Computed values

We ran r2SCAN on alpha-lithium boron nitride and found that its ⟨q_Bader⟩(Li) is 0.88 e, its ⟨q_Bader⟩(B) is 2.11 e and its ⟨q_Bader⟩(N) is -2.38 e.

When rhombohedral cerium americium nitride (CeAm4N5) (No. 166) is calculated with r2SCAN, the ⟨q_Bader⟩(Ce) is 1.88 e, the ⟨q_Bader⟩(Am) is 1.60 e and the ⟨q_Bader⟩(N) is -1.66 e.

When trigonal ScBaIO6 (No. 149) is calculated with r2SCAN, the ⟨q_Bader⟩(Ba) is 1.72 e, the ⟨q_Bader⟩(Sc) is 2.12 e, the ⟨q_Bader⟩(I) is 3.65 e and the ⟨q_Bader⟩(O) is -1.25 e.

When triclinic Zr-Fe compound Zr13Fe2 (No. 2) is calculated with r2SCAN, the ⟨q_Bader⟩(Zr) is 0.30 e and the ⟨q_Bader⟩(Fe) is -1.97 e.

We ran r2SCAN on hexagonal Ba-Ag-In compound Ba2Ag12In7 (No. 174) and found that its ⟨q_Bader⟩(Ba) is 1.29 e, its ⟨q_Bader⟩(Ag) is -0.32 e and its ⟨q_Bader⟩(In) is 0.18 e.

When monoclinic Ir2La6TeSe3 (No. 12) is calculated with r²SCAN+rVV10, the ⟨q_Bader⟩(La) is 1.56 e, the ⟨q_Bader⟩(Ir) is -1.97 e, the ⟨q_Bader⟩(Te) is -1.29 e and the ⟨q_Bader⟩(Se) is -1.37 e.

We ran r2SCAN on tetragonal Ru-Rh-Zn compound RuRh6Zn (No. 123) and found that its ⟨q_Bader⟩(Ru) is 0.27 e, its ⟨q_Bader⟩(Rh) is -0.13 e and its ⟨q_Bader⟩(Zn) is 0.50 e.

We ran r²SCAN+rVV10 on triclinic mercury neptunium chloride (HgNpCl5) (No. 2) and found that its ⟨q_Bader⟩(Hg) is 0.58 e, its ⟨q_Bader⟩(Np) is 2.32 e and its ⟨q_Bader⟩(Cl) is -0.58 e.

We ran r2SCAN on AcMgZn2In (I-4m2) and found that its ⟨q_Bader⟩(Ac) is 1.57 e, its ⟨q_Bader⟩(Mg) is 1.37 e, its ⟨q_Bader⟩(Zn) is -1.08 e and its ⟨q_Bader⟩(In) is -0.79 e.

We ran r2SCAN on orthorhombic ordered Ba0.75Sr0.25Sn3 (No. 25) and found that its ⟨q_Bader⟩(Ba) is 1.24 e, its ⟨q_Bader⟩(Sr) is 1.40 e and its ⟨q_Bader⟩(Sn) is -0.43 e.

We ran r²SCAN+U on RbMnP2O7 (P21/c) and found that its ⟨q_Bader⟩(Rb) is 0.90 e, its ⟨q_Bader⟩(Mn) is 1.98 e, its ⟨q_Bader⟩(P) is 3.87 e and its ⟨q_Bader⟩(O) is -1.52 e.

When monoclinic Ag-Zn-Ga compound Ag3Zn6Ga2 (No. 12) is calculated with r2SCAN, the ⟨q_Bader⟩(Ag) is -0.17 e, the ⟨q_Bader⟩(Zn) is 0.08 e and the ⟨q_Bader⟩(Ga) is 0.00 e.

When Sc2S3 (R-3c) is calculated with r2SCAN, the ⟨q_Bader⟩(Sc) is 1.90 e and the ⟨q_Bader⟩(S) is -1.26 e.

When rhombohedral Hf4C3S (No. 166) is calculated with r2SCAN, the ⟨q_Bader⟩(Hf) is 1.97 e, the ⟨q_Bader⟩(C) is -2.16 e and the ⟨q_Bader⟩(S) is -1.38 e.

We ran r2SCAN on Pd6PtCu5 (P2/m) and found that its ⟨q_Bader⟩(Pd) is -0.17 e, its ⟨q_Bader⟩(Pt) is -0.34 e and its ⟨q_Bader⟩(Cu) is 0.28 e.

We ran r2SCAN on CaPdAgGe2 (I-4m2) and found that its ⟨q_Bader⟩(Ca) is 1.44 e, its ⟨q_Bader⟩(Pd) is -0.58 e, its ⟨q_Bader⟩(Ag) is -0.28 e and its ⟨q_Bader⟩(Ge) is -0.29 e.